Formula & Space group & Case & Functional & Result \\
\hline
Mn$_3$Ga & P2$_1$/m, no. 11 & +1% biaxial strain in the (010) plane, other dimensions held & DFT-PBE & average nearest-neighbour interatomic distance 2.495 Å; shortest center-to-vertex distance in the Ga coordination polyhedron 2.542 Å; longest Ga bond length in the first coordination shell 2.688 Å \\
Fe$_2$Co$_3$Pt$_3$ & Fmmm, no. 69 & on the lattice of Fe2Co3Ni3 & DFT-PBEsol & average nearest-neighbour interatomic distance 2.459 Å; mean bond length between the Pt site and its 12 nearest neighbours 2.465 Å \\